First-principles data

Within HSE, C15 Laves phase BaPd2 (Fd-3m) is found to have an electronic density of states near the Fermi level (within about 0.2 eV) of 0.278 states/eV per atom. D022 Pd3Ta (I4/mmm, #139) (biaxially strained by +1.5% in the (001) plane) was studied in WC, where its electronic density of states near the Fermi level (within about 0.2 eV) equals 0.377 states/eV per atom, its mean Fermi speed equals 5.126 10⁵ m/s, its E(ε) − E(0) equals 6.808 meV atom⁻¹ and its average in-plane stress (σ_xx + σ_yy)/2 (tensile > 0) equals 4.631 GPa. Au5W (R32, #155) was studied in LAK (remark: doubtful: the cells may be in different spin or electronic states, so their differences needn't come from the stated change), where its electronic density of states near the Fermi level (within about 0.2 eV) equals 0.742 states/eV per atom. Within PBEsol+SOC, MoSi2-type AlAu2 (biaxially strained by -0.5% in the (001) plane) is found to have an electronic density of states near the Fermi level (within about 0.2 eV) of 0.239 states/eV per atom, a mean Fermi speed of 11.11 10⁵ m/s, an E(ε) − E(0) of 0.397 meV atom⁻¹ and an average in-plane stress (σ_xx + σ_yy)/2 (tensile > 0) of -0.754 GPa. Heusler InCu2Sc was studied in HSE12s, where its electronic density of states near the Fermi level (within about 0.2 eV) equals 0.287 states/eV per atom and its mean Fermi speed equals 7.370 10⁵ m/s. MgHf2C (P63/mmc) was studied in MS-B86bl, where its electronic density of states near the Fermi level (within about 0.2 eV) equals 0.604 states/eV per atom. BaSr2InO (P4/mmm) was studied in HSE, where its electronic density of states near the Fermi level (within about 0.2 eV) equals 0.716 states/eV per atom, its elastic stiffness c11 equals 46.05 GPa, its elastic stiffness c12 equals 49.39 GPa, its elastic stiffness c13 equals 19.80 GPa, its elastic stiffness c33 equals 65.48 GPa and its elastic stiffness c44 equals 29.81 GPa. L10 VIr (P4/mmm) (+1% biaxial strain in the (100) plane, other dimensions held) was studied in HSE, where its electronic density of states near the Fermi level (within about 0.2 eV) equals 0.776 states/eV per atom, its mean Fermi speed equals 5.814 10⁵ m/s, its E(ε) − E(0) equals 6.066 meV atom⁻¹ and its average in-plane stress (σ_xx + σ_yy)/2 (tensile > 0) equals 6.974 GPa. Within GGA-PBEsol, MnCrCaP2 (I-4m2, #119) is found to have an electronic density of states near the Fermi level (within about 0.2 eV) of 0.576 states/eV per atom, a near-E_F spin polarization of -2.19 %, an arithmetic mean of the Voigt and Reuss shear moduli of 78.80 GPa, a Hill-averaged Young's modulus of 189.1 GPa, an elastic stiffness c11 of 223.0 GPa and an elastic stiffness c12 of 98.86 GPa. Within r2SCAN+SOC, AlAu (P213, #198) (same cell size and shape as PtAl) is found to have an electronic density of states near the Fermi level (within about 0.2 eV) of 0.163 states/eV per atom. PtTa (Cmcm, #63) (biaxially strained by +1.5% in the (010) plane) was studied in BEEF-vdW, where its electronic density of states near the Fermi level (within about 0.2 eV) equals 0.966 states/eV per atom, its mean Fermi speed equals 3.188 10⁵ m/s, its E(ε) − E(0) equals 7.406 meV atom⁻¹ and its average in-plane stress (σ_xx + σ_yy)/2 (tensile > 0) equals 4.669 GPa. Within GGA-PBEsol, InCoMn2 (P4mm, #99) (remark: doubtful) is found to have an electronic density of states near the Fermi level (within about 0.2 eV) of 0.475 states/eV per atom, a mean Fermi speed of 1.962 10⁵ m/s, a near-E_F spin polarization of 12.95 %, an arithmetic mean of the Voigt and Reuss shear moduli of 72.03 GPa, a Hill-averaged Young's modulus of 183.9 GPa and an elastic stiffness c11 of 196.5 GPa. Within r²SCAN, AlNbHf2 (P4/mmm, #123) is found to have an electronic density of states near the Fermi level (within about 0.2 eV) of 1.112 states/eV per atom, a mean Fermi speed of 2.808 10⁵ m/s, a ħω_p (directional average) of 4.074 eV, an in-plane Drude plasma frequency of 3.628 eV, a Drude plasma energy ħω_p along the c axis of 4.844 eV and an orientationally averaged ρλ figure of merit of 10.26 10⁻¹⁶ Ω m². Within revTPSS, GaRhHfMg (F-43m, #216) is found to have an electronic density of states near the Fermi level (within about 0.2 eV) of 0.492 states/eV per atom and a mean Fermi speed of 4.643 10⁵ m/s. Within r²SCAN, ZnAuTi2 (I4/mmm, #139) is found to have an electronic density of states near the Fermi level (within about 0.2 eV) of 1.093 states/eV per atom, a mean Fermi speed of 3.857 10⁵ m/s, a ħω_p (directional average) of 5.588 eV, an in-plane Drude plasma frequency of 6.022 eV, a Drude plasma energy ħω_p along the c axis of 4.599 eV and an orientationally averaged ρλ figure of merit of 7.085 10⁻¹⁶ Ω m². Within HSE, Ni8Co (I4/mmm, #139) is found to have an electronic density of states near the Fermi level (within about 0.2 eV) of 0.215 states/eV per atom, a near-E_F spin polarization of 6.78 % and a maximum local spin moment of 2.230 Bohr magnetons. Ti3ZrN4 (Pmmm, #47) was studied in HSE, where its electronic density of states near the Fermi level (within about 0.2 eV) equals 0.309 states/eV per atom. Within r2SCAN+SOC, Nb4CN3 (Amm2, #38) is found to have an electronic density of states near the Fermi level (within about 0.2 eV) of 0.395 states/eV per atom. PdNbHf (P4/nmm, #129) (same cell size and shape as HfNbAg) was studied in mBEEF, where its electronic density of states near the Fermi level (within about 0.2 eV) equals 0.779 states/eV per atom. NiCo4Sc5 (P4/mmm, #123) was studied in GGA-PBEsol, where its electronic density of states near the Fermi level (within about 0.2 eV) equals 0.576 states/eV per atom, its near-E_F spin polarization equals 6.01 % and its maximum local spin moment equals 0.168 Bohr magnetons. Within GGA-PBEsol, Zn3Ag2Sc (P6/mmm, #191) is found to have an electronic density of states near the Fermi level (within about 0.2 eV) of 0.464 states/eV per atom, an arithmetic mean of the Voigt and Reuss shear moduli of 47.73 GPa, a Hill-averaged Young's modulus of 124.2 GPa, an elastic stiffness c11 of 166.4 GPa, an elastic stiffness c12 of 73.48 GPa and an elastic stiffness c13 of 62.03 GPa. Within r2SCAN-L, MoS3 (Imma, #74) is found to have an electronic density of states near the Fermi level (within about 0.2 eV) of 0.703 states/eV per atom. Within GGA-PBEsol, CuAg3 (P4/mmm, #123) is found to have an electronic density of states near the Fermi level (within about 0.2 eV) of 0.274 states/eV per atom, an arithmetic mean of the Voigt and Reuss shear moduli of 38.28 GPa, a Hill-averaged Young's modulus of 104.4 GPa, an elastic stiffness c11 of 192.9 GPa, an elastic stiffness c12 of 78.08 GPa and an elastic stiffness c13 of 114.4 GPa. C54 TiSi2 (Fddd, #70) (-1.2% axial strain in the [100] direction) was studied in HSEsol, where its electronic density of states near the Fermi level (within about 0.2 eV) equals 0.284 states/eV per atom, its E(ε) − E(0) equals 2.027 meV atom⁻¹ and its tension-positive uniaxial stress equals -4.045 GPa.